| compound | method | remark | static permittivity of the film's bulk crystal along the normal | electronic permittivity of the film's bulk crystal along the normal |
|---|---|---|---|---|
| tetragonal Zr<sub>3</sub>GeO<sub>8</sub>(001) grown on fcc Cu(100) | r2SCAN+rVV10 | this method missed its lab check | 15.7 | 4.56 |
| monoclinic ScAl<sub>3</sub>N<sub>4</sub>(010) grown on tetragonal MoO<sub>2</sub>(101) | r2SCAN+rVV10 | this method missed its lab check | 9.08 | 4.82 |
| monoclinic Y<sub>2</sub>SiO<sub>5</sub>(11-1) grown on body-centered cubic Mo(110) | r2SCAN+rVV10 | this method missed its lab check | 11.3 | 3.33 |
| t-HfO<sub>2</sub>(001) grown on hexagonal WC(10-10) | r2SCAN+rVV10 | this method missed its lab check | 16.9 | 4.48 |